[HSE06 (partly with r²SCAN force constants) + T-matrix and Boltzmann transport] m-zirconium dioxide, C substituting for O, O site with CN = 3, q = -2, defect conc. 1E20/cm3, excl. free-carrier scattering, direction-averaged (remark: the same calculation in r2SCAN missed its lab check on dopants that give free carriers; the defect's scattering is probably a little low; the host's anharmonic force constants fit less well than usual): reduction in lattice thermal conductivity at 300 K = 14 %, additional thermal resistivity at 300 K = 15 m K/kW